formula; symmetry; theory; remark; result
Ag2 F4 Mn1; No. 139; r²SCAN+U; -; "site magnetic moment (max.) 4.19 μB; saturation magnetization 0.00 T; ferromagnetic stabilization energy relative to the lowest competing magnetic order -23 meV per magnetic atom"
Ca2Fe5O10; C2/m; r²SCAN+U+rVV10; the magnetic order is undecided; "site magnetic moment (max.) 3.97 μB; saturation magnetization 0.00 T; ferromagnetic stabilization energy relative to the lowest competing magnetic order -17 meV per magnetic atom"
Ni1 O2 Pd1; No. 166; DFT-r2SCAN; -; "site magnetic moment (max.) 1.46 μB; saturation magnetization 0.00 T"
Cs2 Mn1 O4 Zn1; No. 7; r²SCAN+U; -; "site magnetic moment (max.) 2.45 μB; saturation magnetization 0.24 T; ferromagnetic stabilization energy relative to the lowest competing magnetic order 9 meV per magnetic atom"
Ga3 Hf5; No. 193; DFT-r2SCAN; -; "site magnetic moment (max.) 0.16 μB; saturation magnetization 0.06 T; magnitude of the spin polarisation P at the Fermi energy 0.0 %; ferromagnetic stabilization energy relative to the lowest competing magnetic order 5 meV per magnetic atom"
Eu2C6HS; No. 156; DFT-r2SCAN; -; "site magnetic moment (max.) 6.73 μB; saturation magnetization 1.21 T; magnitude of the spin polarisation P at the Fermi energy 29 %; ferromagnetic stabilization energy relative to the lowest competing magnetic order 5 meV per magnetic atom"
Ag1 Gd1 P2 Zn1; No. 156; DFT-r2SCAN; -; "site magnetic moment (max.) 6.98 μB; saturation magnetization 0.00 T; ferromagnetic stabilization energy relative to the lowest competing magnetic order -1 meV per magnetic atom"
NaMn(OH)4; P-1; r²SCAN+U+rVV10; the magnetic order is undecided; "site magnetic moment (max.) 3.38 μB; saturation magnetization 0.52 T; ferromagnetic stabilization energy relative to the lowest competing magnetic order 0.0 meV per magnetic atom"
As3 Fe4 Mn2; No. 38; DFT-PBE; -; "site magnetic moment (max.) 3.02 μB; saturation magnetization 1.16 T; magnitude of the spin polarisation P at the Fermi energy 68 %; ferromagnetic stabilization energy relative to the lowest competing magnetic order 46 meV per magnetic atom"
Fe1 Gd2 Os3; No. 166; DFT-r2SCAN; -; "site magnetic moment (max.) 7.21 μB; saturation magnetization 1.27 T; magnitude of the spin polarisation P at the Fermi energy 38 %; ferromagnetic stabilization energy relative to the lowest competing magnetic order -94 meV per magnetic atom"
Br6 Cr1 Fe2; No. 14; r²SCAN+U+rVV10; -; "site magnetic moment (max.) 3.61 μB; saturation magnetization 0.00 T; ferromagnetic stabilization energy relative to the lowest competing magnetic order -16 meV per magnetic atom"
CsCr2F6; C2/m; PBE+U; -; "site magnetic moment (max.) 3.12 μB; saturation magnetization 0.53 T; ferromagnetic stabilization energy relative to the lowest competing magnetic order 1 meV per magnetic atom"